Sc2Rh2O7 [Fd-3m, #227] | r²SCAN | saturation magnetization 0.20 T | DOS spin polarization at E_F -100 %
Rb3TiCl6 [C2/c, #15] | r2SCAN+U+rVV10 | saturation magnetization 0.040 T
TiTaZn2 [P4/mmm] | r²SCAN | saturation magnetization 0.16 T | DOS spin polarization at E_F 7 %
Na2LiGdBr6 [R3, #146] | r2SCAN+rVV10 | saturation magnetization 0.28 T
CoPt2 [I41/amd, #141] | r²SCAN | saturation magnetization 0.77 T | DOS spin polarization at E_F -40 %
Rb3Ce3ThSe8 [R-3m, #166] | r2SCAN+rVV10 | saturation magnetization 0.022 T
NiTa2F12 [P-1] | r2SCAN+U+rVV10 | saturation magnetization 0.12 T
CsAmS2 [R-3m, #166] | r2SCAN+rVV10 | saturation magnetization 0.58 T | DOS spin polarization at E_F 100 %
Na3Eu(CO3)3 [Ama2, #40] | r²SCAN | saturation magnetization 0.36 T
TiV5Sn2 [P-4m2, #115] | r²SCAN | saturation magnetization 0.076 T | DOS spin polarization at E_F -58 %
MgV6O15 [Cm, #8] | r2SCAN+U | saturation magnetization 0.087 T | DOS spin polarization at E_F 100 %
FrMn4O8 [C2/m, #12] | r2SCAN+U | saturation magnetization 0.054 T
Mg2Pd6Pt [P42/mnm] | r²SCAN | saturation magnetization 0.043 T | DOS spin polarization at E_F -37 %
Sc4PtAl [F-43m, #216] | r²SCAN | saturation magnetization 0.090 T | DOS spin polarization at E_F 15 %
ScCrS3 [R-3, #148] | r²SCAN | saturation magnetization 0.37 T
Y2CuB4O10 [P21/c, #14] | r²SCAN | saturation magnetization 0.075 T